First-principles data

compound & space group & case & functional & remark & formation energy [eV atom⁻¹] \\
\hline
Ag8CuSn3 & P3m1 & - & DFT (PBEsol) & - & 0.11 \\
CaCu2SiSe3Te & Cm & Cm chemical order, 44% hetero-pairs & PET-MAD-S 1.6 (machine-learned potential) & doubtful & -0.72 \\
CoNi12Cu3 & P4/mmm & - & vdW-DF2 & - & 0.02 \\
Nb7C2N5 & Immm & Immm order with 48% unlike pairs & DFT (PBEsol) & - & -1.06 \\